An In atom (neighbours O at 2.02, 2.11, 2.11, 2.18 and 2.34 Å; nearest metal Ga at 2.90 Å; 2.34 Å from the defect) at an O vacancy (charge +1; the missing O was bonded to 3 In and 1 Zn; nearest metals Zn at 1.8 Å, In at 2.0 Å, In at 2.3 Å, In at 2.5 Å and Ga at 3.6 Å) in amorphous InGaZnO4 was studied in LAK on r²SCAN geometries (remark: not checked against measurements; a learned potential made the glass; the isotropic part lacks core polarization; this form is never the stable one in HSE06), where its isotropic hyperfine interaction with the indium-115 nucleus equals 198 MHz, its ¹¹⁵In hyperfine interaction along the principal axis of weakest coupling equals 183 MHz, its principal ¹¹⁵In hyperfine coupling constant of intermediate magnitude equals 184 MHz and its A_max(¹¹⁵In) (hyperfine principal value of largest magnitude) equals 229 MHz.
An In atom (neighbours O at 2.14, 2.14, 2.21 and 2.27 Å; nearest metal In at 3.40 Å; 2.09 Å from the defect) with the most spin in its sphere at an O vacancy holding two H (charge +1; as H2; the missing O was bonded to 2 In and 2 Zn; nearest metals In at 2.1 Å, Zn at 2.3 Å, In at 2.6 Å, Zn at 3.0 Å and Ga at 3.4 Å) in amorphous In-Ga-Zn-O (In:Ga:Zn = 1:1:2) was studied in DFT-r2SCAN (remark: not checked against measurements; a learned potential made the glass; it may ionize in a larger cell; this method's Ga and In couplings were 30 to 70% too small in two measured radicals; the isotropic part lacks core polarization; this form is never the stable one in HSE06), where its isotropic hyperfine interaction with the indium-115 nucleus equals 5399 MHz, its ¹¹⁵In hyperfine interaction along the principal axis of weakest coupling equals 5322 MHz, its principal ¹¹⁵In hyperfine coupling constant of intermediate magnitude equals 5324 MHz and its A_max(¹¹⁵In) (hyperfine principal value of largest magnitude) equals 5552 MHz.
An In atom (neighbours O at 2.03, 2.07, 2.11 and 2.17 Å; nearest metal Ga at 3.24 Å; 4.17 Å from the defect) at an O vacancy (charge +1; the missing O was bonded to 1 In, 2 Ga and 1 Zn; nearest metals In at 2.0 Å, Ga at 2.0 Å, Zn at 2.5 Å, Ga at 2.5 Å and Ga at 3.5 Å) in amorphous In-Ga-Zn oxide (In:Ga:Zn = 3:2:1) was studied in HSE06 on r²SCAN geometries (remark: not checked against measurements; a learned potential made the glass; this method's Ga and In couplings were 30 to 70% too small in two measured radicals; the isotropic part lacks core polarization; this form is never the stable one in HSE06), where its isotropic hyperfine interaction with the indium-115 nucleus equals -34.4 MHz, its ¹¹⁵In hyperfine interaction along the principal axis of weakest coupling equals -32.8 MHz, its principal ¹¹⁵In hyperfine coupling constant of intermediate magnitude equals -34.5 MHz and its A_max(¹¹⁵In) (hyperfine principal value of largest magnitude) equals -35.9 MHz.
An In atom (neighbours O at 2.06, 2.07, 2.13, 2.14 and 2.24 Å; nearest metal In at 3.18 Å; 4.23 Å from the defect) at an O vacancy (charge +1; the missing O was bonded to 2 In and 1 Zn; nearest metals In at 1.5 Å, In at 2.5 Å, Zn at 2.7 Å, Ga at 3.2 Å and In at 3.5 Å) in amorphous In-Ga-Zn-O (In:Ga:Zn = 3:1:1) was studied in DFT-r2SCAN (remark: not checked against measurements; a learned potential made the glass; this method's Ga and In couplings were 30 to 70% too small in two measured radicals; the isotropic part lacks core polarization; this form is never the stable one in HSE06), where its isotropic hyperfine interaction with the indium-115 nucleus equals 36.2 MHz, its ¹¹⁵In hyperfine interaction along the principal axis of weakest coupling equals 35.7 MHz, its principal ¹¹⁵In hyperfine coupling constant of intermediate magnitude equals 35.9 MHz and its A_max(¹¹⁵In) (hyperfine principal value of largest magnitude) equals 36.9 MHz.
An In atom (neighbours O at 2.08, 2.12, 2.13, 2.18 and 2.20 Å; nearest metal Zn at 3.04 Å; 4.82 Å from the defect) at an O vacancy (charge +1; the missing O was bonded to 2 In and 2 Zn; nearest metals In at 2.0 Å, Zn at 2.1 Å, In at 2.2 Å, Zn at 2.6 Å and Ga at 3.6 Å) in amorphous In-Ga-Zn-O (In:Ga:Zn = 5:1:6) was studied in HSE06 on r²SCAN geometries (remark: not checked against measurements; a learned potential made the glass; this method's Ga and In couplings were 30 to 70% too small in two measured radicals; the isotropic part lacks core polarization; this form is never the stable one in HSE06), where its isotropic hyperfine interaction with the indium-115 nucleus equals 26.9 MHz, its ¹¹⁵In hyperfine interaction along the principal axis of weakest coupling equals 25.7 MHz, its principal ¹¹⁵In hyperfine coupling constant of intermediate magnitude equals 25.7 MHz and its A_max(¹¹⁵In) (hyperfine principal value of largest magnitude) equals 29.4 MHz.
Within DFT-r2SCAN, an In atom (neighbours O at 2.10, 2.14, 2.20, 2.23 and 2.25 Å; nearest metal In at 3.07 Å; 3.64 Å from the defect) at interstitial H (charge 0; as H on metal; nearest metals Zn at 1.7 Å, Zn at 2.4 Å, In at 2.8 Å, In at 3.1 Å and Zn at 3.2 Å) in amorphous In-Zn mixed oxide with a molar In-to-Zn ratio of 2:1 (remark: a learned potential made the glass; the structure isn't a minimum in HSE06; this method's Ga and In couplings were 30 to 70% too small in two measured radicals; the isotropic part lacks core polarization; this form is never the stable one in HSE06) is found to have an isotropic hyperfine interaction with the indium-115 nucleus of -26.8 MHz, a ¹¹⁵In hyperfine interaction along the principal axis of weakest coupling of -24.6 MHz, a principal ¹¹⁵In hyperfine coupling constant of intermediate magnitude of -27.5 MHz and an A_max(¹¹⁵In) (hyperfine principal value of largest magnitude) of -28.3 MHz.